First-principles data

Mn substitution for Ru at the coincidence-lattice interface between RuAl(110) and O-terminated α-quartz SiO₂(0001), solute in place of Ru, 2.5 Å away from the interface plane, areal density one solute per 1.26 nm², 10:6 cell matching, rotation angle 0°, SiO₂ in-plane strains of 1.1% and -1% by DFT-r2SCAN (remark: not checked against measurements; an idealized interface, with no sites tried inside the SiO2; the partner has distorted; the host has moments that may be an artifact; the interface was relaxed in a higher electronic state) → segregation energy from a substitutional site in bulk RuAl (negative if bound) -0.98 eV
Al_Ru at the Σ5 (210)[001] STGB of CsCl-type RuAl, in place of an ruthenium atom 2.8 Å from the boundary plane, one antisite atom per 1.19 nm² by DFT-r2SCAN (remark: not checked against measurements) → segregation energy from a substitutional site in bulk RuAl (negative if bound) -0.15 eV